Computed values

We ran DFT (r2SCAN) on the (001) surface of monoclinic Sm$_{2}$Ta$_{2}$O$_{7}$Cl$_{2}$ (C2/m, monoclinic) (top layer O, then SmO$_{2}$, from the bulk band edges) (remark: 4f levels left out) and found that its CBM depth below vacuum is 3.3 eV.

When the (100) surface of Cs2PdH4 (P42/mnm) (ending in H over Cs2PdH2, from the bulk band edges) is calculated with hybrid DFT (HSE06), the CBM depth below vacuum is 1.1 eV.

When the (001) RuNiCa₂O₆ surface (C2/m) (Ni-terminated, with O beneath, from the bulk band edges) is calculated with DFT (r2SCAN), the CBM depth below vacuum is 4.0 eV.

We ran hybrid DFT (HSE06) on the (11$\bar{1}$) surface of monoclinic Ca$_{3}$Co$_{2}$O$_{6}$ (C2/c, monoclinic) (top layer 2 Ca, then 2 O, from the bulk band edges) and found that its CBM depth below vacuum is 1.6 eV.

When the (21$\bar{3}$0) surface of hexagonal vanadium monosulfide (VS) (P6$_{3}$/mmc, hexagonal) (top layer S, then 2 V, S and S, from the bulk band edges) is calculated with DFT (r2SCAN), the CBM depth below vacuum is 3.6 eV.

We ran hybrid DFT (HSE06) on the (001) surface of Ca3Al2N4 (P21/c) (ending in N over Ca, from the bulk band edges) and found that its CBM depth below vacuum is 0.4 eV.

We ran r2SCAN+rVV10 on the (112) surface of tetragonal RbBa$_{4}$Sb$_{3}$O (I4/mcm, tetragonal) (top layer half a plane of Rb$_{2}$O$_{2}$, then Ba, from the bulk band edges) and found that its CBM depth below vacuum is 1.2 eV.

We ran hybrid DFT (HSE06) on the (211) surface of B2 barium sulphide (top layer BaS, then BaS, from the bulk band edges) and found that its CBM depth below vacuum is 2.2 eV. Measurements on BaS (cubic, Fm-3m) find an electron affinity of 0.84 eV (800 K).

We ran hybrid DFT (HSE06) on the (100) surface of orthorhombic PZO (PbZrO$_{3}$) (Amm2, orthorhombic) (top layer PbO, then ZrO$_{2}$, from the bulk band edges) and found that its CBM depth below vacuum is 2.3 eV.

When the (14-50) surface of Bi6WO12 (R-3) (ending in 2 Bi (out of Bi6WO4) over 2 O, 2 O, Bi4WO4 (out of Bi6WO4) and 2 O, from the bulk band edges) is calculated with hybrid DFT (HSE06), the CBM depth below vacuum is 1.8 eV.

We ran hybrid DFT (HSE06) on the (101) surface of tetragonal Hf$_{2}$Pt$_{2}$InSb (I$\bar{4}$2d, tetragonal) (top layer Pt, then HfSb, from the bulk band edges) and found that its CBM depth below vacuum is 3.4 eV.

When the (001) surface of monoclinic Cu$_{2}$(PO$_{4}$)F (C2/c, monoclinic) (top layer half a plane of Cu, then OF, 2 O, Cu, O, P, P, O, Cu, 2 O, OF, 2 Cu and OF, from the bulk band edges) is calculated with hybrid DFT (HSE06), the CBM depth below vacuum is 4.5 eV.